First-principles data

formula & case & method & remark & result \\
\hline
CHCHCCCHCHCCH/Rh(100) & - & optB88-vdW//rev-vdW-DF2 & the same calculation in rev-vdW-DF2 missed its lab check & formation energy (against CH4(g) and H2(g)) 7.14 eV \\
Zr(cyclo[CCHCHCHCH])Cl3 adsorbed on Si-terminated ZrSi2(021) (axes c < a < b) & - & rev-vdW-DF2 & this method missed its lab check & formation energy (against Zr(s), CH4(g), HCl(g) and H2(g)) -0.79 eV \\
near-interface In vacancy at Al$_{2}$O$_{3}$ on cation-terminated In$_{0.5}$Ga$_{0.5}$As(001) & 9.3 Å into the In0.5Ga0.5As from interface 2, the lower cation-terminated (001) face of In0.5Ga0.5As against Al2O3, at a site bonded to 4 As, Fermi level at the VBM of In0.5Ga0.5As, against tetragonal In & r²SCAN & one site in one model; the defect moves or rebonds away from this site; not checked against measurements & formation energy (charge +3) 3.64 eV; formation energy (charge +2) 3.60 eV; formation energy (charge +1) 3.21 eV \\
SiH2Cl adsorbed on Si-terminated IrSi(011) (axes b < a < c) precovered with 8.9 Cl per nm² & 1.57 nm² cell & r²SCAN+rVV10//rev-vdW-DF2 & the same calculation in rev-vdW-DF2 missed its lab check on clean surfaces; the layer rearranges into a higher form than its reference, and a lower one may exist & formation energy (against SiH4(g), HCl(g) and H2(g)) -1.66 eV; change in adsorption energy from the clean surface (positive if weaker) 1.04 eV \\
N* on Ir(100) & - & rev-vdW-DF2 & this method missed its lab check & formation energy (against NH3(g) and H2(g)) 0.64 eV \\
SiH$_{3}$SiH$_{2}$* on Si-terminated tetragonal MoSi$_{2}$(112) with Cl* preadsorbed at 8.1 nm⁻² & surface cell area 1.24 nm² & RPBE//rev-vdW-DF2 & the same calculation in rev-vdW-DF2 missed its lab check on clean surfaces; the surface itself rearranges; the layer rearranges into a higher form than its reference, and a lower one may exist; the layer has a lower arrangement that the search missed; may include a further rebuilding of the surface & formation energy (against SiH4(g) and H2(g)) 1.29 eV; change in adsorption energy from the clean surface (positive if weaker) 1.66 eV \\
O_i near the o-Hf$_{0.5}$Zr$_{0.5}$O$_{2}$(100)/a-SiO$_{2}$ interface & 0.5 Å into the amorphous SiO2 from interface 2, bonded to 1 O + 1 Zr at charge 0, bonded to 1 Hf + 1 Si + 1 Zr at charge -2, Fermi level at the VBM of orthorhombic Hf0.5Zr0.5O2, against O2 molecules & r²SCAN & one site in one model; the defect moves or rebonds away from this site; not checked against measurements & formation energy (charge -1) 2.74 eV \\
interstitial hydrogen near the interface between GeO$_{2}$ and Ge(001) & in a-GeO$_{2}$, 0.3 Å from interface 1, bonded to 1 O when q = +1 and to 1 Ge when q = -1, E$_{F}$ − E$_{VBM}$(Ge) = 0, H$_{2}$ molecular reference & r²SCAN & one site in one model; not checked against measurements & formation energy (charge +1) 0.34 eV \\
CH3CH2CH2CH2 adsorbed on Si/Ti-terminated C54-TiSi2(131) (axes a < b < c) & - & r²SCAN+rVV10//rev-vdW-DF2 & the same calculation in rev-vdW-DF2 missed its lab check & formation energy (against CH4(g) and H2(g)) 1.84 eV \\
an interstitial O2 molecule in amorphous In-Ga oxide (In:Ga = 3:1) & mean over sites beside voids, Fermi level at the conduction band minimum, against O2 gas & r²SCAN & a learned potential made the glass; not checked against measurements, and a related check on crystals missed; without dispersion & formation energy (charge 0) 1.02 eV; formation energy (charge -1) 0.69 eV; formation energy (charge -2) 0.68 eV \\
a Si vacancy near the interface of pseudomorphic Si on Si0.75Ge0.25(001) & 2.0 Å into the Si from interface 1, at a site bonded to 4 Si, Fermi level at the VBM of Si0.75Ge0.25, against Si & HSE & one site in one model; not checked against measurements & formation energy (charge -2) 5.43 eV \\
Al(CH$_{3}$)$_{2}$ on Al/Ir-terminated IrAl(110) with 7.8 preadsorbed Cl atoms/nm² & surface cell area 1.02 nm² & r²SCAN+rVV10//rev-vdW-DF2 & the same calculation in rev-vdW-DF2 missed its lab check on clean surfaces & formation energy (against Al(s), CH4(g) and H2(g)) -0.30 eV \\
Cl_O in amorphous In-Ga-Zn-O (In:Ga:Zn = 1:4:1) & E$_{F}$ = E$_{C}$, relative to ½Cl$_{2}$ and ½O$_{2}$, O site bonded in the pristine host to Ga at 1.85, 1.90 and 2.13 Å and Zn at 2.20 Å & HSE & a learned potential made the glass; not checked against measurements; one site in one model & formation energy (charge +1) 2.96 eV; formation energy (charge -1) 3.27 eV \\
Ga on the As sublattice near the interface of an Al$_{0.25}$Ga$_{0.75}$As film pseudomorphic to GaAs(001) & 0.9 Å into the GaAs from interface 1, at a site bonded to 4 Ga, Fermi level at the VBM of GaAs, against α-Ga and grey As & HISS & one site in one model; a hybrid's energy for a metal is a doubtful reference; not checked against measurements & formation energy (charge -2) 4.27 eV \\
O vacancy near the a-SiO$_{2}$/monolayer-MoS$_{2}$ interface & 3.5 Å inside amorphous SiO$_{2}$ from interface 2, site coordinated by 2 Si, Fermi level at the valence band maximum of single-layer MoS$_{2}$, relative to O$_{2}$ molecules & HISS & one site in one model; includes a wider rearrangement of the stack; not converged with the cell's size; not checked against measurements & formation energy (charge +2) 5.46 eV; formation energy (charge +1) 6.27 eV \\
atomic Cu adsorbed on Al-terminated θ-CuAl2(001) precovered with 5.5 Cu per nm² & 1.46 nm² cell & optB88-vdW//rev-vdW-DF2 & the same calculation in rev-vdW-DF2 missed its lab check on clean surfaces; the surface itself rearranges; an adsorbed state may be short-lived; the layer has a lower arrangement that the search missed & formation energy (against Cu(s)) -0.43 eV; change in adsorption energy from the clean surface (positive if weaker) -0.79 eV \\
interstitial O near the interface of amorphous HfO2 on amorphous In2O3 & 1.4 Å into the amorphous In2O3 from interface 1, bonded to 2 In + 1 O at charge +2, bonded to 4 In at charge -2, Fermi level at the VBM of amorphous In2O3, against O2 molecules & HISS & one site in one model; not checked against measurements & formation energy (charge 0) 0.64 eV \\
interstitial hydrogen near the interface between Si$_{2}$N$_{2}$O and Si(001) & 0.4 Å into the amorphous Si2N2O from interface 2, bonded to 1 N at charge +1, bonded to 1 N at charge -1, Fermi level at the VBM of Si, against H2 molecules & HISS & one site in one model; the H stays a proton, with its electrons on the stack's own atoms; not checked against measurements & formation energy (charge 0) 0.62 eV; formation energy (charge -1) 1.88 eV \\
Hf(HCl)CpNCl2 adsorbed on Hf/N-terminated HfN(100) & - & optB88-vdW//rev-vdW-DF2 & the same calculation in rev-vdW-DF2 missed its lab check; an adsorbate's ring lies on the surface, and has nearly left its metal; some starts fell apart, so it may be short-lived & formation energy (against Hf(s), CH4(g), HCl(g), NH3(g) and H2(g)) -2.56 eV \\
CH2CH2OH adsorbed on Mo(110) precovered with 10.7 O per nm² & 1.12 nm² cell & RPBE//rev-vdW-DF2 & the same calculation in rev-vdW-DF2 missed its lab check on clean surfaces; the layer rearranges into a lower form than its reference; the layer has a lower arrangement that the search missed & formation energy (against CH4(g), H2O(g) and H2(g)) 2.54 eV; change in adsorption energy from the clean surface (positive if weaker) 0.35 eV \\
atomic H adsorbed on Co/Si-terminated CoSi(100) precovered with 5.1 I per nm² & 1.17 nm² cell & r²SCAN+rVV10//rev-vdW-DF2 & the same calculation in rev-vdW-DF2 missed its lab check on clean surfaces; the search may have missed a lower arrangement of the layer; the slab's lower magnetic state isn't used & formation energy (against H2(g)) -0.28 eV; change in adsorption energy from the clean surface (positive if weaker) 0.01 eV \\
NiCl adsorbate on delta-Ni$_{2}$Si(100) indexed with b < a < c, Ni termination, precovered with H at 11.5 nm⁻² & surface cell area 1.05 nm² & optB88-vdW//rev-vdW-DF2 & the same calculation in rev-vdW-DF2 missed its lab check on clean surfaces & formation energy (against Ni(s), HCl(g) and H2(g)) -1.08 eV; change in adsorption energy from the clean surface (positive if weaker) 0.25 eV \\
Cl on O's site in amorphous Ga-Zn oxide (Ga:Zn = 1:1) & at an O site originally bonded to Ga at 1.84 Å, Ga at 1.86 Å, Zn at 1.94 Å, Fermi level at the conduction band minimum, against ½Cl2 and ½O2 & HSE06 (relaxed in HSE06) & a learned potential made the glass; not checked against measurements; one site in one model; includes a lasting rearrangement of the glass & formation energy (charge +1) 2.50 eV \\
Al_Si near the SiO$_{2}$/Al$_{0.25}$Ga$_{0.75}$N polar-face interfaces & 5.9 Å into the amorphous SiO2 from interface 1, the metal face, (0001), of Al0.25Ga0.75N against SiO2, at a site bonded to 4 O, Fermi level at the VBM of Al0.25Ga0.75N, against fcc Al and Si & HSE & one site in one model; a hybrid's energy for a metal is a doubtful reference; not checked against measurements & formation energy (charge +1) 2.63 eV; formation energy (charge 0) 2.74 eV; formation energy (charge -1) 3.38 eV \\
interstitial O in amorphous InGaZnO4 of low density (5.53 g/cm³) & at a site where it rests at charge 0 as a peroxide ion, with O bonded to Zn at 2.00 Å, In at 2.16 Å, and O bonded to Zn at 2.06 Å, Zn at 2.11 Å, In at 2.28 Å, Fermi level at the conduction band minimum, against ½O2 & HSE06 (relaxed in HSE06) & a learned potential made the glass; not checked against measurements, and a related check on crystals missed; one site in one model & formation energy (charge 0) 0.77 eV; formation energy (charge -1) 0.25 eV \\
Al(MeC(NMe)2)(CH$_{3}$) adsorbed on Al-terminated Ni$_{2}$Al$_{3}$(10$\bar{1}$1) & Me-amd: N,N'-dimethylacetamidinate & optB88-vdW//rev-vdW-DF2 & the same calculation in rev-vdW-DF2 missed its lab check & formation energy (against Al(s), CH4(g), NH3(g) and H2(g)) 1.41 eV \\
H_i near the interfaces of ZrO$_{2}$ with a SiO$_{2}$ interlayer on Si(001) & 2.7 Å into the amorphous SiO2 from interface 3, the second interface of SiO2 with ZrO2, bonded to 1 O at charge +1, bonded to 1 Si at charge -1, Fermi level at the VBM of Si, against H2 molecules & HSE & one site in one model; not checked against measurements & formation energy (charge +1) -0.14 eV \\
interstitial H near the interface of amorphous Al2O3 on ZnO(11-20) & 1.8 Å into the amorphous Al2O3 from interface 1, bonded to 1 O at charge +1, bonded to 1 Al at charge -1, Fermi level at the VBM of ZnO, against H2 molecules & HISS & one site in one model; not checked against measurements & formation energy (charge 0) 2.49 eV; formation energy (charge -1) 4.71 eV \\
PCH$_{3}$ adsorbed on η2-CuAl(001) terminated by Al and Cu (axes b < c < a) & - & r²SCAN+rVV10//rev-vdW-DF2 & the same calculation in rev-vdW-DF2 missed its lab check & formation energy (against CH4(g), PH3(g) and H2(g)) -0.68 eV \\
H(ads) on Ru(10$\bar{1}$5) precovered by 1,3-cyclohexadiene at 1.8 molecules per nm² & 1.69 nm² cell, chd: 1,3-cyclohexadiene & rev-vdW-DF2 & this method missed its lab check on clean surfaces & formation energy (against H2(g)) -0.64 eV \\
interstitial H near the Al$_{2}$SiO$_{5}$/GaN(0001) interface & interface 2: N-polar GaN (000$\bar{1}$) vs. amorphous Al$_{2}$SiO$_{5}$, site 2.8 Å inside the Al$_{2}$SiO$_{5}$, bonded to 1 O when charged +1, to 1 Al when charged -1, Fermi level at the GaN valence-band top, with respect to H$_{2}$ molecules & HSE & one site in one model; its depth differs with its charge; not checked against measurements & formation energy (charge -1) 3.17 eV \\
interstitial O in amorphous Ga-Zn-O with an Ga/Zn atomic ratio of 5/1 & mean over 4 sites with 3 Ga around the defect's anion, Fermi level at the conduction band minimum, against ½O2 & HSE & a learned potential made the glass; not checked against measurements, and a related check on crystals missed & formation energy (charge -2) -2.21 eV \\